[GGA-PBEsol] diamond cubic Si (Fd-3m): shear modulus (Hill average) = 61.59 GPa, Young's modulus (Hill average) = 151.6 GPa, elastic constant C11 = 156.4 GPa, elastic constant C12 = 62.40 GPa, elastic constant C44 = 73.79 GPa [measured: shear modulus = 64 GPa (300 K), Young's modulus = 160 GPa (298 K), C11 = 165.7 GPa (cubic, single crystal), C12 = 63.9 GPa (diamond, single crystal, pure), C44 = 79.6 GPa (diamond, single crystal, pure)]
[MACE-MPA-0 (machine-learned potential)] CsLiI₂ (P3̄m1): volume = 41.5 Å³ per atom
[GGA-PBEsol] AgCl (silver(I) chloride), ultrathin sheet: mean distance to the nearest neighbour = 2.614 Å, height between the outermost atoms = 3.148 Å, lattice constant a = 4.173 Å, mean distance from the Cl site to its 4 nearest neighbours = 2.614 Å
[PET-OMat-S (machine-learned potential)] VGeSi (F222), (010) plane strained biaxially by +2.4%, remaining dimensions unchanged: energy relative to the unstrained cell = 19.92 meV/atom, mean in-plane stress, positive in tension = 9.057 GPa
[GGA-PBEsol] KLaHf2O6 (Fm-3m) (remark: doubtful): mean electron effective mass = 2.61 electron masses
[GGA-PBE] CuGaSSe (Pmm2), (001) plane strained biaxially by +2%, remaining dimensions unchanged: energy relative to the unstrained cell = 7.075 meV/atom, mean in-plane stress, positive in tension = 2.687 GPa
[SevenNet-0 (machine-learned potential)] VFeCoNi (Pmmm): shear modulus (Hill average) = 43.68 GPa, Young's modulus (Hill average) = 119.8 GPa, Poisson's ratio (Hill average) = 0.372, longitudinal speed of sound in a polycrystal = 5.084 km/s, transverse speed of sound in a polycrystal = 2.298 km/s, elastic Debye temperature = 344.2 K
[GGA-PBEsol] SnZnSSe, ultrathin sheet, with the lattice vectors of SnCdSSe: lowest optical phonon at the zone centre (negative if imaginary) = 65.28 cm⁻¹
[PBE+D3(BJ)] VReS₄ (P3̄m1): density of states within about 0.4 eV of the Fermi level = 0.687 states/eV per atom, spin polarisation near the Fermi level = -6.20 %, largest spin moment on one atom = 0.540 μB
[GGA-PBE] villiaumite (sodium fluoride), +1% (111) biaxial strain: static dielectric constant = 5.7 [measured: unstrained NaF (Fm-3m): static permittivity = 5.08 (298 K)]
[SCAN] PdNi₂Sn (Fm3̄m) (remark: doubtful: it includes the strain energy of another functional's geometry): formation energy = -0.17 eV per atom
[GGA-PBEsol] V₃Al₂N (P4₁32), +1% (001) biaxial strain: volume = 11.9 Å³ per atom
[GGA-PBEsol] SrPbHfTiO₆ (Pmmm), +1.5% (001) biaxial strain: calculated band gap = 2.13 eV
[GGA-PBEsol] SnTiC2 (R-3m), at 3 GPa: lattice constant a = 3.200 Å, lattice constant c = 15.47 Å, density = 6.922 g/cm³, mean distance to the nearest neighbour = 2.227 Å, shortest distance from C to its first shell of neighbours = 2.201 Å, longest distance from C to its first shell of neighbours = 2.307 Å
[HSEsol] ScGa₂AlN₄ (P4̄2m): calculated smallest direct gap = 4.161 eV
[r²SCAN] Zr2TiTaSi4 (Pmm2): volume = 16.9 Å³ per atom
[rev-vdW-DF2] PtReS₄ (P2/m), at a pressure of 1 GPa: longest distance from Re to its first shell of neighbours = 2.400 Å, change in volume = -2.091 %
[PET-OMAD-S (machine-learned potential)] LaScSn (I4/mmm): volume = 28.4 Å³ per atom
[GGA-PBEsol] EuNb2O6 (P4/mmm), -2% uniaxial strain along [001]: lattice constant a = 3.938 Å, lattice constant c = 7.766 Å, density = 5.980 g/cm³, mean distance to the nearest neighbour = 2.025 Å, shortest distance from Nb to its first shell of neighbours = 1.887 Å, longest distance from Nb to its first shell of neighbours = 1.996 Å
[rev-vdW-DF2] MnRuP₂ (P2₁/m), (100) plane strained biaxially by -4.5%, remaining dimensions unchanged: density of states within about 0.2 eV of the Fermi level = 0.381 states/eV per atom, energy relative to the unstrained cell = 90.95 meV/atom, mean in-plane stress, positive in tension = -29.49 GPa
[GGA-PBEsol] TiTa₃O₈ (P2/m): formation energy = -2.79 eV per atom
[GGA-PBE] β-Si3N4 (P63/m), at 6 GPa: mean electron effective mass = 0.50 electron masses [measured: Si3N4 (amorphous): electron mass = 0.5 m_e (film, approximate value)]
[r²SCAN] NiZn3Ge2O8 (Pmc21): net magnetic moment = 0.14 μB per atom
[GGA-PBEsol] orthorhombic La₂TiO₅, -1% (001) biaxial strain: mean electron effective mass = 2.05 electron masses